DFT results

compound	space group	method	remark	energy relative to the Pna21 phase [meV per atom]
rhombohedral Al₂O₃	No. 148	MACE-MPA-0 (machine-learned potential)	-	46.77
stishovite (SiO2)	P42/mnm	r2SCAN	doubtful: it includes the strain energy of another functional's geometry	127.4